Computed values

bare NiSi(010), in the setting Pnma, whose b is the shortest axis versus amorphous SiO2 with 4.1 OH per nm², initial uptake of HfCl4 after the inhibitor aniline (100 Pa; a full layer wherever it stays), precursor at 10 Pa by transition-state theory on r2SCAN+rVV10 (no better than guessing on published processes) (remark: this method missed its lab check on sticking probabilities; first steps on ideal surfaces, not a film's selectivity; one patch of a glass that a learned potential made; the slab has a lower form; this approach missed its lab check on selectivity; uptake on NiSi(010) is rough) → lg of the uptake rate on NiSi(010) relative to that on SiO2, at 250 °C -14.2, lg of the uptake rate on NiSi(010) relative to that on SiO2, at 350 °C -12.6